antipolar o-Hf0.5Zr0.5O2 (001) film (Pbca, freestanding, 6 cation layers thick), indexed on a 10.0 × 5.2 × 5.1 Å cell, Hf and Zr in alternate planes, bare, doped with 1 Ti for Hf per 53 Å² cell, dopants in the second cation layer by one-shot HSE06 on r2SCAN+rVV10 orbitals and geometries (remark: not checked against measurements; includes a lasting rearrangement of the host) -> solution energy E_sol referenced to rutile-phase TiO2 and monoclinic HfO2 0.314 eV per Ti